LDA predicts that anatase-phase TiO2 in which 4 Mg and 8 Sb replace Ti atoms in a cell of 12 formula units (lowest-energy configuration found, zero stress, space group Cm, ideal anatase axes with a ≤ b) (remark: the same calculation in PBEsol on the r2SCAN+rVV10 structure missed its lab check) has an ε_∞ along a of 3.86, a high-frequency dielectric constant along b of 3.94 and a high-frequency dielectric constant along c of 3.95.
r²SCAN+rVV10 gives RP Sr4Ti3O10 ((001) film clamped to the lattice of LaNiO3, space group Cmce) (remark: not checked against measurements; the Ruddlesden-Popper cell can't hold tilts that may lower it) a ⟨Sr–X⟩ bond length of 2.669 Å, a shortest nearest-neighbour bond length at Sr sites of 2.497 Å, an effective number of nearest neighbors around Sr of 9.9, a Δr_max(Sr) from the ideal site of 0.05 Å, a ⟨Ti–X⟩ bond length of 1.934 Å and a shortest nearest-neighbour bond length at Ti sites of 1.908 Å.
ωB97X-D3(BJ) gives the gas-phase Cp protonolysis CpTa(CO)4 + HI → TaI(CO)4 + CpH a TS entropy at 298 K and 1 bar relative to the separated reactants, singlet path of -157.1 J/(mol K) and a ZPE(TS) − ZPE(reactants), singlet path, reactants at infinite separation of 5.7 kJ/mol.
CCSD(T)//ωB97X-D3(BJ) gives the gas-phase oxidative addition Co(CH2CHCH2)(CO)2 + CH3OH → CoH(CH2CHCH2)(CH3O)(CO)2 (remark: the same calculation in ωB97M-V missed its lab check on transition metals' reaction enthalpies; a large T1 diagnostic; a species has a lower, rearranged form; the path may end in a higher isomer of the product) a ΔH of reaction at 298 K of 50.7 kJ/mol.
TASK predicts that interstitial H near the interface of SiO2 on relaxed Si0.25Ge0.75(001) (z = 1.8 Å into Si0.25Ge0.75 from interface 2, at charge +1 1 Ge and 1 Si neighbours, at charge -1 1 Si neighbours) (remark: one site in one model; one charge is only metastable; the same calculation in HSE06 missed its lab check) has a thermodynamic charge transition level ε(+1/-1) referenced to the Si0.25Ge0.75 valence band maximum of -0.02 eV and a thermodynamic charge transition level ε(0/-1) referenced to the Si0.25Ge0.75 valence band maximum of -0.04 eV.
harmonic transition-state theory on rev-vdW-DF2 predicts that the surface step CH3CH2OH* + O* → CH3CH2O* + OH* on an Ru(0001) slab carrying 9.8 preadsorbed O atoms per nm² (supercell area of 1.02 nm²) (remark: this method missed its lab check on clean surfaces' barriers) has a log10 k_b (s⁻¹ per site, unit coverages) at 300 °C of 12.1.
HISS gives an O monovacancy near the interface of Al2O3-capped, In-terminated InP(001) (0.1 Å into the amorphous Al2O3 from interface 1, the upper cation-terminated (001) face of InP against Al2O3, at a site bonded to 1 Al + 2 In) (remark: one site in one model; includes a wider rearrangement of the stack; not converged with the cell's size; a lower structure may be missing; the same calculation in HSE06 missed its lab check) a thermodynamic charge transition level ε(+2/0) referenced to the InP valence band maximum of 0.58 eV.
r²SCAN gives cleavage through a sheet of interstitial H in the (001) plane of MoSi2 (space group I4/mmm) (C11b structure, 2.44 H per nm² or 1 per 4 primitive cells of the plane, neutral cell, cut between atomic planes 1.33 Å apart, with Si outermost on both sides) a decohesion energy without relaxation at a separation of 2.2 Å beyond the equilibrium interplanar spacing of 4.514 J/m² and an unrelaxed cleavage energy at full separation of 4.851 J/m².